compound; case; method; remark; VBM shift upon doping, with host-core alignment [eV]; fraction of spectral weight preserved at the valence band edge [%]; Mg character of the VBM [%]; doping-induced conduction band edge shift (aligned at the host cores) [eV]; fraction of spectral weight preserved at the conduction band edge [%]; Mg share of the CB edge [%]
InAs (F-43m) with Mg on 3.7% of the In sites (6.6×10²⁰ cm⁻³); periodic array of neutral dopants, at the undoped r2SCAN+rVV10 lattice, no spin-orbit coupling; TASK on r2SCAN geometries; not checked against measurements; 0.031; 99; 0.3; 0.117; 96; 0.3